Computed values

hydroxylated α-cristobalite SiO₂(101) (single silanols, 4.9 OH/nm²), band of the C-H stretch of CH bonded to two C and Ru (the lower in wavenumber of 2 such; 3 modes per cell) at the reacting site after the step Ru(chd)(CO)3 → Ru(chd)(CO)2* + CO (chd = 1,3-cyclohexadiene), cell area 1.6 nm² | rev-vdW-DF2 (remark: the product may have lower forms) | mean length of the stretching bonds: 1.096 Å